Crystal & Symmetry & Case & Theory & Result \\
\hline
Ga2ScN3 & #156 & - & GW (G0W0 from PBE) & calculated smallest direct gap 3.100 eV \\
Al4AsPSb2 & #42 & - & LDA & mean electron effective mass 0.20 electron masses \\
bromine trifluoride (BrF3) & #36 & (001) biaxial strain, ε = -0.5% & r2SCAN+D3(BJ) & mean electron effective mass 1.44 electron masses \\
CaCu5 & #191 & - & PBE & formation energy -0.13 eV per atom \\